Calculated properties

DFT-PBEsol gives substitutional C_N in an a-HfO$_2$/a-SiO$_2$ stack between TiN(001) electrodes with an O excess of 1.7 nm⁻² (in the electrode's outer plane at interface 1 (with the amorphous HfO2), at a site bonded to 5 Ti, 8.6×10¹³ per cm²) (remark: one site in one model; not checked against measurements) an energy of formation with respect to graphite and isolated N$_2$ molecules, with the Fermi level set by the electrode of 2.35 eV.
rev-vdW-DF2 predicts that Sc(MeCp)3 adsorbed on Sc/Si-terminated ScSi(010) (axes c < a < b) (remark: an adsorbed state has a lower form, perhaps behind a barrier) has a shortest C-Sc distance (adsorbate C, surface Sc) of 2.52 angstrom, a shortest H-Sc distance (adsorbate H, surface Sc) of 2.13 angstrom, a d$_{max}$(Sc-C) within the adsorbate of 2.63 angstrom and a max. C-C bond length (adsorbate) of 1.50 angstrom.
DD-PBE0 on HSE06 geometries gives germanium substituting for yttrium adjacent to nitrogen substituting for oxygen in cubic yttrium oxide (Ia$\bar{3}$) (charge +3, spin 1/2, on the Y site with 6 O at a mean 2.28 Å, about C1 symmetry, nucleus: Y with 6 O at 2.20 to 2.42 Å, 3.27 Å from the atom with the most spin) a Voronoi spin population of the atom of 0.004 electrons.
DFT-r2SCAN gives aluminum substituting for hafnium adjacent to interstitial copper in monoclinic hafnium oxide (P2$_1$/c) (charge state 0) a q$_{Bader}$(Hf) for one atom 3.8 Å from the defect center of 2.63 e, a q$_{Bader}$(O) for one atom 3.8 Å from the defect center of -1.36 e and a q$_{Bader}$(O) for one atom 5.9 Å from the defect center of -1.30 e.
HSE06 on r2SCAN geometries predicts that a Ga atom (bonded to 5 O at 1.84 to 2.14 Å) in non-crystalline Ga-Zn oxide of metal composition Ga:Zn = 1:2 (sample 5, generated by quenching, no defect introduced) (remark: such values missed their lab check; a learned potential made the glass) has a ⁷¹Ga quadrupole coupling C_Q (eQV_zz/h) of -24.5 MHz.
PBEsol on HSE06 geometries gives beryllium substituting for silicon adjacent to nitrogen substituting for carbon in 4H-silicon carbide (P6$_3$mc) (4H polytype, charge 0, spin 1/2, on the hexagonal site of C and the hexagonal site of Si, about Cs symmetry, nucleus: C with 4 Si at 1.89 to 1.91 Å, 2.98 Å from the atom with the most spin, mean of 2 alike) an A$_{iso}$(¹³C) of 7.36 MHz, a dipolar part of the ¹³C hyperfine interaction, (A∥ − A$_{iso}$)/2 of 6.12 MHz and a Voronoi spin population of the atom of 0.056 electrons.
DFT-HSE06 predicts that germanium substituting for lead in PbZrO$_3$ (lead zirconate) (Pbam) (4-fold oxygen-coordinated 4g site, mean bond distance 2.50 Å) (remark: a charge may not be stable; the host's gap is unsure) has a charge-state transition level (0/−2) referenced to the VBM of 3.81 eV and a charge-state transition level (0/−2) under the CBM of 0.11 eV.
rev-vdW-DF2 predicts that H* release from Mo((CH$_3$)$_3$CN)2(N(CH$_3$)$_2$)2* to form Mo((CH$_3$)$_3$CN)2(CH$_3$NCH$_2$)(N(CH$_3$)$_2$)* on Mo(110) bearing a coadsorbed B layer of 24.0 atoms per nm² (in-plane cell area 1.75 nm²) (remark: this method missed its lab check on clean surfaces' barriers; the search may have missed a lower arrangement of the layer) has a forward barrier E$_a$,fwd, referenced to the adsorbed reactant of 0.84 eV and a transition-state energy relative to the gas-phase reactant of -3.44 eV.
r2SCAN+rVV10 gives the band of the antisymmetric C-H stretch of CH3 bonded to N (mixed with the antisymmetric C-H stretch of CH3 bonded to C; the higher in wavenumber of 2 such; 2 modes per cell) at the reacting site after the step N-H* + Mo(NtBu)2(NMe2)2 → N-Mo(NtBu)2(NMe2)* + HNMe2 on β-Si$_3$N$_4$(0001) with surface densities of 6.0 nm⁻² for NH$_2$ and 6.0 nm⁻² for NH (in-plane cell area of 1.5 nm²) (remark: such values missed their lab check in r2SCAN+rVV10; the product may have lower forms) an intensity-weighted centroid of the harmonic frequencies of 3087 1/cm, a Morse-corrected vibrational frequency of 2951 1/cm and a harmonic freq. (deuterated, H → D) of 2282 1/cm.
DFT-r2SCAN predicts that an O atom (bonded to 2 In and 2 Ga at 2.00 to 2.16 Å) in non-crystalline In-Ga oxide of metal composition In:Ga = 3:1 (sample 6, generated by quenching, no defect introduced) (remark: such values missed their lab check; a learned potential made the glass) has a ¹⁷O quadrupolar coupling constant C_Q of -1.63 MHz and an EFG tensor asymmetry of 0.80.
optB88-vdW//rev-vdW-DF2 predicts that the conversion of the adsorbed copper complex Cu(dmap)2 into Cu(CH$_3$N(CH$_3$)CH$_2$C(CH$_3$)O)(dmap)* + H* on Al-terminated θ-CuAl$_2$(001) bearing 2.7 C$_2$H$_5$ per nm² (1.83 nm² cell, dmap: 1-dimethylamino-2-propoxide) (remark: the same calculation in rev-vdW-DF2 missed its lab check on clean surfaces' barriers; the clean surface was searched harder than the layer; further bonds break past the saddle) has a transition-state destabilization relative to the clean surface, both energies referenced to the gas (positive = less stable) of 0.00 eV.
DFT-PBEsol gives the band of the antisymmetric deformation of CH3 bonded to Si (4 modes per cell) at the reacting site after the step O-H* + SiMe3(OEt) → O-SiMe2(OEt)* + CH4 on amorphous SiO2 with 4.1 OH per nm² (1.5 nm² cell) (remark: not checked against measurements; one small patch, and a learned potential made the glass; the product may have lower forms) an absolute IR intensity A per cell (E-field perpendicular to the surface) of 7.6 km/mol.
rev-vdW-DF2 gives Ru(Me-amd)(CO) adsorbed on Ru(10-15) precovered with 11.8 O per nm² (1.35 nm² cell, Me-amd: N,N'-dimethylacetamidinate) (remark: the search may have missed a lower arrangement of the layer) a shortest Ru-Ru bond length at the adsorbate/surface interface of 2.56 angstrom, a d$_{max}$(Ru-N) within the adsorbate of 2.06 angstrom, a d$_{max}$(C-N) within the adsorbate of 1.44 angstrom, a d$_{max}$(Ru-C) within the adsorbate of 2.54 angstrom, a C-C bond length of the adsorbed species of 1.49 angstrom and an intra-adsorbate C–O bond length of 1.15 angstrom.
DLPNO-CCSD(T)/CBS//B3LYP-D4 plus ωB97M-V/SMD solvation gives the aqueous cleavage of the Si-Si bond of SiH(SiH3)2-SiH3 (a cluster model of silicon) by HF (no further explicit waters, etchant at 1 mol/L, direct path with no adduct) (remark: this method missed its lab check) an overall free-energy barrier ΔG‡ (25 °C, largest climb from the reactants or any earlier minimum) of 202.8 kJ/mol and a log10(k$_{Eyring}$/s⁻¹) per bond at 25 °C with 1 mol/L etchant of -22.7.
HSE06 on r2SCAN geometries predicts that an O atom (bonded to 3 Ga; 2.40 Å from the defect) at an O vacancy (charge +2; the missing O was bonded to 3 Ga; nearest metals Ga at 1.9 Å, Ga at 2.6 Å, Ga at 2.8 Å, Ga at 3.0 Å and Ga at 3.0 Å) in non-crystalline Ga-Zn oxide of metal composition Ga:Zn = 5:1 (remark: such values missed their lab check; a learned potential made the glass; includes a lasting rearrangement of the glass) has a ¹⁷O quadrupolar coupling constant C_Q of 3.93 MHz.
PBEsol on HSE06 geometries gives nitrogen substituting for oxygen adjacent to scandium substituting for hafnium in HfZrO$_4$ (HZO) (Pc) (polar orthorhombic phase, Hf and Zr in alternate (001) planes, charge +3, spin 1/2, on the O site with 2 Hf and 1 Zr at a mean 2.11 Å, about C1 symmetry, nucleus: O with 2 Hf at 2.10 to 2.35 Å and 2 Zr at 2.22 to 2.23 Å, 3.61 Å from the atom with the most spin) an a$_{iso}$(¹⁷O) of -3.25 MHz, an anisotropic part b of the ¹⁷O hyperfine interaction (A∥ = a$_{iso}$ + 2b) of -2.04 MHz, an oxygen-17 quadrupole coupling constant (QCC) of 0.83 MHz and a Voronoi spin population of the atom of 0.013 electrons.
rev-vdW-DF2 predicts that an ordered monolayer of the alkyne C20H38 (Ge-H* + R-C≡CH → Ge-CH=CHR*, R = octadecyl) on H-terminated Ge(111) (one H per surface Ge atom) (packing density 4.81 molecules/nm², 2 per supercell) (remark: this kind of calculation missed its lab check; such changes were mostly too negative) has a Φ$_{coated}$ − Φ$_{uncoated}$ (step in E$_{vac}$ at zero band bending) of -1.09 eV.
DFT-r2SCAN predicts that tin substituting for gallium adjacent to a gallium vacancy in zinc-blende gallium arsenide (ground-state configuration in each charge state) has a lowest principal elastic dipole moment at charge -2 and E$_F$ = E$_v$ (positive sign: defect expands the lattice) of -2.8 eV, a middle principal elastic dipole moment at charge -2, Fermi level at VBM (sign convention: positive expands the crystal) of -2.1 eV and a largest principal value of the elastic dipole tensor in charge state -2 with the Fermi level at the VBM (positive for lattice expansion) of -1.6 eV.
PW6B95-D3(BJ)//ωB97X-D3(BJ) predicts that the homogeneous gas-phase protolytic reaction between BBr(OH)$_2$ and H$_2$O producing B(OH)$_3$ and HBr has an enthalpy of reaction at 298 K of -53.1 kJ/mol.
DD-PBE0 on HSE06 geometries predicts that nitrogen substituting for phosphorus adjacent to interstitial hydrogen in cubic gallium phosphide (charge 0, spin 1/2, about C3v symmetry, nucleus: Ga with 4 P at 2.35 to 2.36 Å, 3.7 Å from the atom with the most spin, mean of 3 alike) has a Voronoi spin population of the atom of 0.024 electrons.
ωB97M-V//ωB97X-D3(BJ) predicts that the gas-phase ligand exchange Ni(CH2CHCH2)Cp + Al(C2H5)3 → Ni(C2H5)Cp + Al(CH2CHCH2)(C2H5)2 (remark: not checked against measurements; spin-contaminated) has a TS enthalpy at 298 K relative to separated reactants (singlet pathway, step 2 of 2) of 74.3 kJ/mol.
DFT-HSE06 predicts that O vacancy in the vicinity of the a-Al$_2$O$_3$/a-HfO$_2$ interface (0.9 Å from interface 1 in a-Al$_2$O$_3$, coordinated by 2 Al and 1 Hf) (remark: one site in one model; a metastable level; this method missed its lab check) has a +1/0 trap level above the valence band edge of amorphous HfO$_2$ of 3.37 eV, a depth of the (+1/0) defect level below the conduction band edge of amorphous HfO$_2$ of 2.19 eV, a +1/0 trap level above the valence band edge of amorphous Al$_2$O$_3$ of 3.48 eV and a depth of the (+1/0) defect level below the conduction band edge of amorphous Al$_2$O$_3$ of 1.95 eV.
LAK on r2SCAN geometries predicts that heavily tantalum-doped β-Ga$_2$O$_3$ (C2/m) with dopants occupying 8.33% of the gallium sites (3.2×10²¹ atoms/cm³) (periodically repeated neutral dopants, site with 6 O neighbors and point symmetry m, r2SCAN lattice constants of the pristine host, no SOC) (remark: not checked against measurements; dopant states pin the Fermi level, so the carrier count is an estimate) has a band velocity relative to the undoped band's (corrected for the array's band folding, conduction band, at the level that 0.5 electrons per dopant would reach) of 0.95, a spectral weight kept by the unfolded band (conduction band, at the level that 0.5 electrons per dopant would reach) of 89 %, a share of the band on Ta (conduction band, at the level that 0.5 electrons per dopant would reach) of 6.2 % and a share of the band on the replaced atom before doping (conduction band, at the level that 0.5 electrons per dopant would reach) of 4.2 %.
PBEsol ΔSCF on r2SCAN+rVV10 geometries gives a surface Ni atom (bonded to 5 Si, and to Mg of the adsorbate; 0.1 Å below the adsorbate-free surface's top heavy atom) beside adsorbed MgCp2 (with a ligand detached from its metal) on clean NiSi(010) slab (Miller indices referred to the Pnma cell with b shortest) (coverage 0.89 × 10¹⁴ cm⁻²) (remark: its lab check passed, but had no case like this; the thin slab distorts; the surface is metastable, as it has a lower form; partly dissociated, with a bond stretched by over 18%; at best metastable, as a reacted form is lower) a ΔBE(Ni 2p3/2) vs. the substrate peak of -0.54 eV.
HSE06 on r2SCAN geometries gives an O atom (bonded to 2 In and 1 Ga; 3.98 Å from the defect) at an O vacancy holding one H (charge +1; as H on metal; the missing O was bonded to 1 In, 2 Ga and 1 Zn; nearest metals Ga at 1.9 Å, In at 2.4 Å, Zn at 2.5 Å, Ga at 2.6 Å and Ga at 3.5 Å) in amorphous In-Ga-Zn-O (In:Ga:Zn = 3:2:1) (remark: such values missed their lab check; a learned potential made the glass) a ¹⁷O quadrupolar coupling constant C_Q of 6.15 MHz.
DFT-r2SCAN gives tin substituting for indium adjacent to interstitial hydrogen in CuAu-I ordered InGaAs$_2$ (In and Ga in alternate (001) planes (the real alloy is mostly random), charge 0, Cs symmetry, atom: the defect's H, with 1 Sn as neighbours) a highest single-atom vibrational wavenumber with all other atoms frozen of 1432 1/cm, an Einstein wavenumber along the intermediate principal axis (all other atoms fixed) of 745 1/cm and a single-atom vibrational frequency in the softest direction with all other atoms frozen of 653 1/cm.
PBEsol on HSE06 geometries gives Si on Zr's site next to Ti on Zr's site in monoclinic ZrO2 (P21/c) (charge -1, spin 1/2, about C1 symmetry, nucleus: Zr with 7 O at 2.07 to 2.25 Å, 3.37 Å from the atom with the most spin) (remark: not checked against measurements) a ⁹¹Zr quadrupole coupling constant C$_Q$ of -25.4 MHz.
HSE06-D3//r2SCAN+rVV10 predicts that XeF2 adsorbed on bare GaN(10-10) (coverage 1.01 per nm², intact) (remark: not checked against measurements; at best metastable, as a reacted form is lower in r2SCAN+rVV10) has an E$_{slab}$+ads − E$_{slab}$ − E$_{ads}$,free of -0.89 eV.
harmonic transition-state theory on rev-vdW-DF2 predicts that the reaction Si3H8* → SiH3SiH2* + SiH3* on Ni-terminated δ-Ni2Si(100) (axes b < a < c) precovered with 5.7 Cl per nm² (in-plane cell area 1.05 nm²) (remark: this method missed its lab check on clean surfaces' barriers; an adsorbed state may be short-lived; it may split as it lands; only an estimate, as no saddle converged) has a log10 of the forward rate constant in s⁻¹ at 200 °C of 4.1, a log10 of the forward rate constant in s⁻¹ at 300 °C of 5.5 and a log10 of the forward rate constant in s⁻¹ at 400 °C of 6.5.
RPBE predicts that in-plane Ta diffusion along the coincidence interface between Cu(111) and Si-terminated 3C-SiC(111) (13:9 surface unit cells, twist angle 13.9°, in-plane strain in SiC of -1.4% and -1.4%) (remark: the same calculation in r2SCAN missed its lab check; an idealized interface) has a Q along [$\bar{1}$01] (formation + migration) of 2.78 eV, a Q along [1$\bar{2}$1] (formation + migration) of 2.78 eV, an activation energy in the easiest direction minus the bulk value of 1.02 eV and a segregation-corrected activation energy difference, Q$_{gb}$ + E$_{seg}$ − Q$_{bulk}$ (easiest direction) of 0.03 eV.
G0W0@ωB97X-D3(BJ)//ωB97X-D3(BJ) gives gaseous In(SH)2 (name: bis(sulfanyl)indium) (remark: not checked against measurements) an ionisation energy of occupied level 7, counted from the highest, degenerate levels grouped of 12.9 eV, an ionisation energy of occupied level 8, counted from the highest, degenerate levels grouped of 13.6 eV, an ionisation energy of occupied level 9, counted from the highest, degenerate levels grouped of 14.5 eV, an ionisation energy of occupied level 10, counted from the highest, degenerate levels grouped of 21.8 eV, an ionisation energy of occupied level 11, counted from the highest, degenerate levels grouped of 22.1 eV and an ionisation energy of occupied level 12, counted from the highest, degenerate levels grouped of 25.0 eV.
HSE06 on r2SCAN geometries predicts that an O atom (bonded to 2 In and 2 Zn; 3.32 Å from the defect) at an O vacancy holding one H (charge +1; as H on metal; the missing O was bonded to 3 In and 1 Zn; nearest metals Zn at 1.9 Å, In at 2.1 Å, In at 2.2 Å, In at 2.8 Å and Zn at 3.0 Å) in amorphous In-Ga-Zn-O (In:Ga:Zn = 5:1:3) (remark: such values missed their lab check; a learned potential made the glass) has a ¹⁷O quadrupolar coupling constant C_Q of 2.64 MHz.